Crystal & Case & Functional & Result \\
\hline
gaseous GaH2⁻ & singlet, anion of: gallium dihydride & ωB97X-D3(BJ) & Hirshfeld partial charge on gallium -0.45 e; net charge on each H atom from Hirshfeld population analysis -0.28 e \\
gaseous GaH3(OH2) & name: aquatrihydridogallium & ωB97X-D3(BJ) & Hirshfeld partial charge on gallium 0.24 e; least positive Hirshfeld partial charge on a single terminal hydrogen at the gallium center -0.16 e; maximum Hirshfeld charge among terminal H ligands on the Ga center -0.14 e; Hirshfeld charge on the aqua ligand 0.22 e \\
gaseous GaH2(OH) & name: dihydrido(hydroxo)gallium & ωB97X-D3(BJ) & Hirshfeld partial charge on gallium 0.48 e; Hirshfeld charge on each terminal H atom bonded to the central Ga -0.11 e; q$_{Hirshfeld}$(OH) -0.25 e \\
gaseous GaBrI⁻ & singlet, anion of: bromoiodogallium & ωB97X-D3(BJ) & Hirshfeld partial charge on gallium -0.05 e; Hirshfeld partial charge on bromine -0.46 e; Hirshfeld partial charge on iodine -0.49 e \\
gaseous GaCl2(NSi2H6)⁺ & doublet, cation of: dichloro(disilylamido)gallium & ωB97X-D3(BJ) & Hirshfeld partial charge on gallium 0.64 e; net charge on each Cl atom from Hirshfeld population analysis -0.08 e; Hirshfeld charge on the disilylamido ligand 0.52 e; integrated spin density on the Ga atom (Hirshfeld partitioning) 0.03; Hirshfeld ρ$_{s}$ per Cl atom 0.01; Hirshfeld spin population on the disilylamido ligand 0.96 \\
gaseous GaEtCl⁺ & singlet, cation of: chloro(ethyl)gallium & ωB97X-D3(BJ) & Hirshfeld partial charge on gallium 0.83 e; q$_{Hirshfeld}$(Et) 0.18 e; Hirshfeld partial charge on chlorine -0.01 e \\
gaseous Ga(NCO)2⁻ & singlet, anion of: bis(isocyanato)gallium & ωB97X-D3(BJ) & Hirshfeld partial charge on gallium 0.12 e; Hirshfeld charge on each isocyanato ligand -0.56 e \\
gaseous GaMe(NHtBu)⁺ & singlet, cation of: (tert-butylamido)(methyl)gallium & ωB97X-D3(BJ) & Hirshfeld partial charge on gallium 0.77 e; Hirshfeld (stockholder) charge of the coordinated methyl group 0.07 e; Hirshfeld charge on the tert-butylamido ligand 0.16 e \\
gaseous GaBr3(PMe3)⁺ & doublet, cation of: tribromo(trimethylphosphine)gallium & ωB97X-D3(BJ) & Hirshfeld partial charge on gallium 0.38 e; net charge on each Br atom from Hirshfeld population analysis -0.08 e; Hirshfeld charge on the trimethylphosphine ligand 0.87 e; integrated spin density on the Ga atom (Hirshfeld partitioning) 0.06; Hirshfeld ρ$_{s}$ per Br atom 0.08; Hirshfeld spin density on the trimethylphosphine ligand 0.71 \\
gaseous Ga(OH)3 & name: trihydroxogallium & ωB97X-D3(BJ) & Hirshfeld partial charge on gallium 0.69 e; charge on each hydroxyl ligand (Hirshfeld) -0.23 e \\
gaseous GaCl2(AsH3)⁻ & singlet, anion of: (arsine)dichlorogallium & ωB97X-D3(BJ) & Hirshfeld partial charge on gallium -0.04 e; lowest Hirshfeld (stockholder) charge at any one chlorine centre -0.46 e; highest Hirshfeld charge on any Cl atom -0.44 e; Hirshfeld charge on the arsine ligand -0.06 e \\
gaseous GaFBr⁺ & singlet, cation of: bromofluorogallium & ωB97X-D3(BJ) & Hirshfeld partial charge on gallium 0.99 e; Hirshfeld partial charge on fluorine -0.17 e; Hirshfeld partial charge on bromine 0.17 e \\
gaseous GaH2Et⁻ & doublet, anion of: ethyldihydridogallium & ωB97X-D3(BJ) & Hirshfeld partial charge on gallium -0.17 e; Hirshfeld charge on each terminal H atom bonded to the central Ga -0.22 e; q$_{Hirshfeld}$(Et) -0.39 e; integrated spin density on the Ga atom (Hirshfeld partitioning) 0.79; Hirshfeld atomic spin population of each lone hydrogen atom on the central gallium 0.05; Hirshfeld spin population on the ethyl ligand 0.12 \\
gaseous GaH2Me⁻ & doublet, anion of: dihydrido(methyl)gallium & ωB97X-D3(BJ) & Hirshfeld partial charge on gallium -0.19 e; Hirshfeld charge on each terminal H atom bonded to the central Ga -0.23 e; Hirshfeld (stockholder) charge of the coordinated methyl group -0.36 e; integrated spin density on the Ga atom (Hirshfeld partitioning) 0.81; Hirshfeld atomic spin population of each lone hydrogen atom on the central gallium 0.05; Hirshfeld spin on the Me ligand 0.09 \\
gaseous GaF(NH2) & name: amidofluorogallium & ωB97X-D3(BJ) & Hirshfeld partial charge on gallium 0.47 e; Hirshfeld partial charge on fluorine -0.33 e; Hirshfeld partial charge on the amido ligand -0.14 e; integrated spin density on the Ga atom (Hirshfeld partitioning) 0.78; integrated spin density on the F atom (Hirshfeld partitioning) 0.08; amido ligand spin population (Hirshfeld) 0.14 \\
gaseous GaMe(OH2) & name: aqua(methyl)gallium & ωB97X-D3(BJ) & Hirshfeld partial charge on gallium 0.13 e; Hirshfeld (stockholder) charge of the coordinated methyl group -0.27 e; Hirshfeld charge on the aqua ligand 0.15 e \\
gaseous GaHFCl & name: chlorofluorohydridogallium & ωB97X-D3(BJ) & Hirshfeld partial charge on gallium 0.58 e; Hirshfeld partial charge on hydrogen -0.07 e; Hirshfeld partial charge on fluorine -0.31 e; Hirshfeld partial charge on chlorine -0.20 e \\
gaseous Ga(O2CH)2⁻ & singlet, rearranged, anion of: bis(formato)gallium & ωB97X-D3(BJ) & Hirshfeld partial charge on gallium 0.12 e \\
gaseous GaBr3(py) & name: tribromo(pyridine)gallium & ωB97X-D3(BJ) & Hirshfeld partial charge on gallium 0.34 e; lowest Hirshfeld (stockholder) charge at any one bromine centre -0.24 e; highest Hirshfeld charge on any Br atom -0.21 e; Hirshfeld charge on the pyridine ligand 0.34 e \\
gaseous GaMe2(NMe2)⁺ & doublet, cation of: (dimethylamido)dimethylgallium & ωB97X-D3(BJ) & Hirshfeld partial charge on gallium 0.65 e; Hirshfeld charge per methyl ligand -0.04 e; net Hirshfeld charge on the dimethylamide ligand 0.44 e; integrated spin density on the Ga atom (Hirshfeld partitioning) 0.04; Hirshfeld spin population on each methyl ligand 0; integrated spin density on the dimethylamido moiety (Hirshfeld partitioning) 0.96 \\
gaseous GaMe(NH3) & name: ammine(methyl)gallium & ωB97X-D3(BJ) & Hirshfeld partial charge on gallium 0.10 e; Hirshfeld (stockholder) charge of the coordinated methyl group -0.28 e; Hirshfeld partial charge of the ammonia ligand 0.19 e \\
gaseous Ga(dmae)⁺ & doublet, cation of: (2-dimethylaminoethoxo)gallium & ωB97X-D3(BJ) & Hirshfeld partial charge on gallium 0.65 e; Hirshfeld charge on the 2-dimethylaminoethoxo ligand 0.35 e; integrated spin density on the Ga atom (Hirshfeld partitioning) 0.76; Hirshfeld spin population on the 2-dimethylaminoethoxo ligand 0.24 \\
gaseous Ga(OEt)3⁺ & doublet, cation of: triethoxogallium & ωB97X-D3(BJ) & Hirshfeld partial charge on gallium 0.74 e; least positive Hirshfeld charge on one ethoxo ligand -0.08 e; most positive Hirshfeld charge on one ethoxo ligand 0.40 e; integrated spin density on the Ga atom (Hirshfeld partitioning) 0.02; lowest Hirshfeld spin population on one ethoxo ligand 0.00; highest Hirshfeld spin population on one ethoxo ligand 0.97 \\
gaseous GaF(NH2)⁻ & singlet, anion of: amidofluorogallium & ωB97X-D3(BJ) & Hirshfeld partial charge on gallium -0.16 e; Hirshfeld partial charge on fluorine -0.46 e; Hirshfeld partial charge on the amido ligand -0.39 e \\
gaseous GaCl2(OPh)⁺ & doublet, cation of: dichloro(phenoxo)gallium & ωB97X-D3(BJ) & Hirshfeld partial charge on gallium 0.66 e; lowest Hirshfeld (stockholder) charge at any one chlorine centre -0.10 e; highest Hirshfeld charge on any Cl atom -0.09 e; Hirshfeld charge on the phenoxo ligand 0.53 e; integrated spin density on the Ga atom (Hirshfeld partitioning) 0.01; Hirshfeld ρ$_{s}$ per Cl atom 0.00 \\
gaseous GaH3(C2H4)⁻ & doublet, anion of: (ethylene)trihydridogallium & ωB97X-D3(BJ) & Hirshfeld partial charge on gallium 0.09 e; Hirshfeld charge on each terminal H atom bonded to the central Ga -0.22 e; ethylene ligand charge (Hirshfeld) -0.43 e; integrated spin density on the Ga atom (Hirshfeld partitioning) 0.10; Hirshfeld atomic spin population of each lone hydrogen atom on the central gallium 0; Hirshfeld spin population on the ethylene ligand 0.87 \\
gaseous Ga(EtCp)⁺ & doublet, cation of: (ethylcyclopentadienyl)gallium & ωB97X-D3(BJ) & Hirshfeld partial charge on gallium 0.51 e; Hirshfeld charge on the EtCp ligand 0.49 e; integrated spin density on the Ga atom (Hirshfeld partitioning) 0.08; Hirshfeld spin population on the ethylcyclopentadienyl ligand 0.92 \\
gaseous GaMe3(SMe2) & name: (dimethyl sulfide)trimethylgallium & ωB97X-D3(BJ) & Hirshfeld partial charge on gallium 0.36 e; Hirshfeld charge per methyl ligand -0.21 e; Hirshfeld charge on the dimethyl sulfide ligand 0.28 e \\
gaseous GaEt2Cl⁻ & doublet, anion of: chlorodiethylgallium & ωB97X-D3(BJ) & Hirshfeld partial charge on gallium 0.10 e; q$_{Hirshfeld}$ per Et ligand -0.34 e; Hirshfeld partial charge on chlorine -0.42 e; integrated spin density on the Ga atom (Hirshfeld partitioning) 0.70; Hirshfeld spin population on each ethyl ligand 0.12; integrated spin density on the Cl atom (Hirshfeld partitioning) 0.06 \\
gaseous GaH(OMe)2⁻ & doublet, anion of: hydridodimethoxogallium & ωB97X-D3(BJ) & Hirshfeld partial charge on gallium 0.11 e; Hirshfeld partial charge on the terminal hydrogen bound to the central gallium -0.20 e; Hirshfeld charge per OMe ligand -0.45 e; integrated spin density on the Ga atom (Hirshfeld partitioning) 0.71; spin population (Hirshfeld) of the terminal hydrogen attached to the central gallium 0.09; spin population on each methoxido ligand from Hirshfeld analysis 0.09 \\
gaseous GaCl(NH3)⁺ & doublet, cation of: amminechlorogallium & ωB97X-D3(BJ) & Hirshfeld partial charge on gallium 0.65 e; Hirshfeld partial charge on chlorine -0.09 e; Hirshfeld partial charge of the ammonia ligand 0.44 e; integrated spin density on the Ga atom (Hirshfeld partitioning) 0.73; integrated spin density on the Cl atom (Hirshfeld partitioning) 0.15; Hirshfeld spin population on the NH3 ligand 0.11 \\
gaseous GaBr3(CO)⁻ & doublet, anion of: tribromo(carbonyl)gallium & ωB97X-D3(BJ) & Hirshfeld partial charge on gallium 0.29 e; net charge on each Br atom from Hirshfeld population analysis -0.32 e; Hirshfeld (stockholder) charge of bound CO -0.33 e; integrated spin density on the Ga atom (Hirshfeld partitioning) 0.17; min. Hirshfeld spin on one Br atom 0.02; maximum Hirshfeld spin population ρ$_{s}$(Br) 0.06 \\